First-principles data

## HfV2O6 (No. 12)
r2SCAN+U results
calculated lowest direct bandgap: 1.46 eV

## Gd3CuO6 (No. 148)
r2SCAN+U results
remark: the magnetic order is undecided
maximum local moment m_max: 6.83 μ_B
saturation magnetic polarisation J_s: 1.59 T
energetic preference for ferromagnetism over the lowest-lying alternative ordering: -12 meV per magnetic atom

## Na2LiMg(CO3)(PO4) (No. 11)
r2SCAN+U results
ΔH_f: -2.42 eV/atom

## layered perovskite Sr2TiO4
r2SCAN+rVV10 results
ΔH_f: -3.42 eV/atom
experiment: formation enthalpy -2287.4 kJ/mol, or -3.3868 eV/atom (298 K)

## Sc3ZnN(121) (No. 74)
r²SCAN results
specific surface energy: 1.82 J/m²

## ScNi2Si2(103) (No. 139), non-spin-polarized
r²SCAN results
specific surface energy: 1.63 J/m²

## Hf2MoIn (No. 225)
r²SCAN results
bulk modulus B: 145 GPa

## NbV2O6 (No. 136)
r²SCAN results
mass density: 5.10 g/cm³
cohesive energy: 6.40 eV/atom

## rock salt VC
r²SCAN results
ΔH_f: -0.53 eV/atom
experiment: formation enthalpy -105.1 kJ/mol (B1, 298 K)

## ZrSeS (P3m1)
r2SCAN+rVV10 results
net spin moment: 0.00 Bohr magnetons per atom

## MgAl2Te4 (No. 82)
G0W0 from r2SCAN results
offset of the lowest direct bandgap above the fundamental bandgap in one-shot GW before excitonic corrections: 0.00 eV

## Sc6Se5 (No. 12)
r²SCAN results
net spin moment: 0.00 Bohr magnetons per atom

## CaGeTe2 (No. 166), light: 638, lifetime: 1, gap: HSE06, bands: semilocal
a photovoltaic cell's simulation (drift-diffusion, with HSE06's gap and AMSET on r2SCAN's bands) results
monochromatic cell efficiency η at 638 nm: 60.3 %
Voc (638 nm laser): 1.45 V
short-circuit current per unit incident power under 638 nm laser illumination: 491 mA/W
J–V curve fill factor at a laser wavelength of 638 nm: 85 %

## zinc-blende ZnSe (F-43m)
HSE results
calculated lowest direct bandgap: 2.42 eV
bandgap calculated with spin–orbit coupling (SOC): 2.27 eV
experiment: band gap 2.7 eV (p-type), band gap 2.7 eV (zincblende, 298 K)

## MnCoGa (No. 156), double counting: fixed, bands: pbesol, kelvin: 600
PBEsol+DMFT at 600 K with a fixed double counting, paramagnetic results
paramagnetic DMFT band gap: 0.0 eV
largest persistent on-site moment along one axis in the paramagnetic DMFT solution: 3.22 μ_B
max. local √⟨m_z²⟩ (DMFT): 3.45 μ_B

## Zr3TiFe8(11-23) (No. 160)
r²SCAN results
specific surface energy: 2.54 J/m²